Computed values

compound	case	method	remark	WF of the uncoated surface [eV]
clean Cu(111)	ordered monolayer of the phosphonic acid C11H26NO3P (R-PO(OH)2 → RPO3H* + ½ H2, R = 11-aminoundecyl), 3.64 molecules/nm², 1 per cell	optB88-vdW on rev-vdW-DF2 geometries	not checked against measurements; noisy by about 0.05 eV	5.08
clean Mo(110)	ordered monolayer of the carboxylic acid C13H23F3O2 (R-COOH → RCOO* + ½ H2, R = 12,12,12-trifluorododecyl), 4.77 molecules/nm², 1 per cell	BEEF-vdW on rev-vdW-DF2 geometries	not checked against measurements	4.79